{"compound": "cubic Ti2In2O7", "space_group": "Fd-3m", "method": "G0W0 with spin-orbit coupling", "theoretical E_gap [eV]": 2.0}
{"compound": "tetragonal HfSrO3", "space_group": "I4/mcm", "system": "cobalt at an interstitial site (Co_i)", "method": "the study of a defect (r²SCAN, against HSE06's band edges)", "defect formation enthalpy at mid-gap E_F under the growth conditions most favourable to the defect [eV]": 3.02, "formation energy of interstitial Co at mid-gap, referenced to elemental Co [eV]": 3.02}
{"compound": "tetragonal Ga2Hg5Se8", "space_group": "I-4m2", "method": "r²SCAN+rVV10", "volume per atom [Å^3/atom]": 27}
{"compound": "Ni6CuAl", "space_group": "Fm-3m", "method": "r2SCAN", "volumetric mass density [g/cc]": 8.48, "E_hull (compound itself excluded from the hull) [meV/atom]": 49, "E_coh per atom [eV per atom]": 4.57, "DOS(E_F) [per eV per atom]": 0.74}
{"compound": "Ni2TiO4", "space_group": "Fd-3m", "system": "neutral Ni vacancy, Ni-rich", "method": "r²SCAN+U", "E_f [eV]": 4.5}
{"compound": "triclinic SnK2Se3", "space_group": "P-1", "method": "HSE06", "theoretical smallest direct gap [eV]": 2.61, "theoretical band gap with SOC [eV]": 2.55}
{"compound": "tetragonal Al2Fe4C", "space_group": "I41/amd", "method": "r2SCAN", "volumetric mass density [g/cc]": 6.06, "E_hull (compound itself excluded from the hull) [meV/atom]": 123, "E_coh per atom [eV per atom]": 4.85, "DOS(E_F) [per eV per atom]": 0.29}
{"compound": "Cu2CdSiSe4", "space_group": "I-42m", "method": "HSE06", "theoretical smallest direct gap [eV]": 1.52, "theoretical band gap with SOC [eV]": 1.44}
{"compound": "tetragonal VLaO4", "space_group": "I41/amd", "method": "an optimally tuned hybrid (PBE-based, with a spin-orbit correction)", "theoretical energy difference ΔE_g between the smallest direct and fundamental band gaps using the optimally tuned (OT) hybrid [eV]": 0.03}
{"compound": "tetragonal IrNi2V", "space_group": "P4/mmm", "method": "r2SCAN", "remark": "the magnetic order is undecided", "maximum on-site magnetic moment [μ_B]": 0.50, "magnetization [T]": 0.00, "unsigned degree of spin polarisation at E_F [%]": 0.00, "ferromagnetic stabilization energy relative to the lowest competing magnetic order [meV per magnetic atom]": -3}
{"compound": "orthorhombic Ti2HfC3", "space_group": "Immm", "method": "PBEsol", "formation energy [eV per atom]": -0.9}
{"compound": "SrAs2O6", "space_group": "P63/mcm", "method": "HSE06", "theoretical smallest direct gap [eV]": 5.83}
{"compound": "orthorhombic Al3Ag2(110) slab", "space_group": "Immm", "method": "r2SCAN", "H adsorption energy (r2SCAN) [eV]": 0.161, "CO adsorption energy using the regularized-restored SCAN (r²SCAN) functional [eV]": -0.51, "ΔE(H*) − ΔE(CO*) computed with r2SCAN [eV]": 0.67}
{"compound": "orthorhombic AuLaO3(100) slab", "space_group": "Pbcm", "method": "r2SCAN", "specific surface energy [J m⁻²]": 0.8}
{"compound": "orthorhombic NaSCN", "space_group": "Pnma", "method": "HSE06", "theoretical smallest direct gap [eV]": 5.37, "volumetric mass density [g/cc]": 1.72, "E_hull (compound itself excluded from the hull) [meV/atom]": 99, "experiment": "density 1.73 g/cm³ (rhombic, 293 K)"}
{"compound": "tetragonal Ag3GeTe4(001) slab", "space_group": "I-42m", "method": "r²SCAN+rVV10", "specific surface energy [J m⁻²]": 0.4}
{"compound": "corundum-type Ta2Mg4O9", "method": "QSGW", "theoretical E_gap [eV]": 8.2}
{"compound": "Zr2Ti3Si4", "space_group": "P21/c", "system": "(20-1) surface", "method": "r2SCAN", "specific surface energy [J m⁻²]": 2.3}
{"compound": "defect chalcopyrite HgGa2Se4", "space_group": "I-4", "system": "(103) surface", "method": "r²SCAN+rVV10", "specific surface energy [J m⁻²]": 0.6}
{"compound": "tetragonal Zr3Sb", "space_group": "I-4", "method": "r²SCAN+rVV10", "shear modulus [GPa]": 53, "Young's modulus E [GPa]": 138}
{"compound": "tetragonal Sn2TiO4", "space_group": "P42/mbc", "method": "r²SCAN+rVV10", "CB to CB+1 separation ΔE at the CBM k-point [eV]": 0.15, "closest approach in energy of the top valence band to the next lower band around the VBM [eV]": 0.00, "hole effective mass in the lightest direction [m_0]": 0.99, "highest hole effective mass in any crystal direction [m_0]": 1.58, "energy separation between the VBM and the opposite-spin valence band edge [eV]": 0.00, "VB1–VB2 splitting at the VBM [eV]": 0.27}
{"compound": "I-MoCu2S4", "space_group": "I-42m", "method": "r²SCAN+rVV10", "formation energy of a surface S vacancy [eV]": 2.99}
{"compound": "TiCoBi", "space_group": "F-43m", "system": "(210) surface, no spin", "method": "r²SCAN+rVV10", "specific surface energy [J m⁻²]": 2.0}
{"compound": "triclinic AlInCu2SeS3(11-1) slab", "space_group": "P1", "method": "r²SCAN+rVV10", "specific surface energy [J m⁻²]": 0.7}
{"compound": "LaYTe3", "space_group": "Pnma", "method": "HSE06", "theoretical E_gap [eV]": 0.7}
{"compound": "Bi2Sn2S5", "space_group": "P-3m1", "system": "(0001) surface", "method": "r²SCAN+rVV10", "ionization potential [eV]": 5.8}
{"compound": "stannite ZnCu2GeS4(110) slab", "space_group": "I-42m", "method": "r2SCAN", "remark": "on (110), next to S and Zn", "r²SCAN barrier height E_b for dissociative chemisorption of gaseous H2 [eV]": 0.693, "E_a(H2* dissociation, r2SCAN) [eV]": 0.79, "transition-state energy E_TS for dissociative adsorption of H2 (r²SCAN) [eV]": 0.69}
{"compound": "orthorhombic YBO3", "space_group": "Pnma", "method": "an optimally tuned hybrid (PBE-based, with a spin-orbit correction)", "theoretical energy difference ΔE_g between the smallest direct and fundamental band gaps using the optimally tuned (OT) hybrid [eV]": 0.00}
{"compound": "orthorhombic Zr2HfN4", "space_group": "Pnma", "method": "r²SCANh", "formation energy [eV per atom]": -1.8}
{"compound": "orthorhombic CuPdY(011) slab", "space_group": "Cmcm", "method": "r2SCAN", "specific surface energy [J m⁻²]": 1.2}
{"compound": "hexagonal SnCuDy(10-13) slab", "space_group": "P63mc", "method": "r2SCAN", "specific surface energy [J m⁻²]": 1.3}
{"compound": "tetragonal Nb2BaK2O7", "space_group": "I4/mmm", "method": "r²SCAN+rVV10", "A({001})/A_total from the Wulff construction [%]": 58.3}